Computed values

Within optB88-vdW//rev-vdW-DF2, CH2OH adsorbed on Mo(110) precovered with 2.7 CH2CHCH2 per nm² (1.12 nm² cell) (remark: the same calculation in rev-vdW-DF2 missed its lab check on clean surfaces) is found to have a formation energy w.r.t. CH₄(g) + H₂O(g) + H₂(g) of 0.82 eV and an adsorption energy relative to that on the clean surface (positive = destabilized) of 0.34 eV.